| Formula | System | Method | Remark | Result |
|---|---|---|---|---|
| c-Si | substitutional Sn next to the Si self-interstitial (Sn_Si–Si_i), charge +2, atom: Sn with 5 Si at 2.52 to 2.84 Å, part of the defect | HSE06 ΔSCF on r²SCAN geometries | such values missed their lab check, which had only other elements; one k-point can split like atoms by about 0.3 eV | Sn 3d core-level binding energy shift relative to substitutional Sn on the Si site in charge state 0 0.91 eV |
| gas-phase reaction Se(OH)2 → Se(OH) + OH | - | a collision-limit estimate on PBE0-D3(BJ) | not checked against measurements | log10(k∞,max/s⁻¹) at 200 °C -13.1; log10(k∞,max/s⁻¹) at 300 °C -7.7; log10(k∞,max/s⁻¹) at 400 °C -3.9 |
| O-site N at the (11-20) 180° domain boundary in R3c LiNbO3 | wall of Y type, charge -1, defect at (0.625, 0.875, 0.25) in the non-polar parent phase's rhombohedral cell, coverage of one defect per 82 Å² of wall | PBEsol on r²SCAN+rVV10 geometries | not checked against measurements; uncorrected for its images' field, which can attract the wall | activation energy for the domain wall to step through the defect (easier direction) 0.126 eV; barrier to the wall stepping through the defect in the less favourable direction 0.206 eV; overall activation energy for the domain wall to cross the defect, easier direction 0.187 eV; largest overall uphill energy for the domain wall to get past the defect, harder of the two directions 0.219 eV |
| P at the Σ9 (114)[1-10] symmetric tilt grain boundary in fcc Rh | most stable site, one solute atom per 1.23 nm² | r2SCAN | - | solute-to-nearest-Rh distance for the P solute 2.29 Å; Bader partial charge of the P impurity atom 0.11 e; P solute Voronoi volume 13.2 Å3 |